Formula & Symmetry & Functional & Absorption of a small sphere in water (400 to 700 nm) [μm²/μm³] & Absorption of a small sphere in water (700 to 1350 nm) [μm²/μm³] \\
\hline
CaRh6Sn3Si & P-6m2 & r2SCAN meta-GGA & 16 & 5.0 \\
monoclinic PtAu$_{2}$Zn$_{8}$ & C2/m, #12 & r2SCAN meta-GGA & 18 & 2.5 \\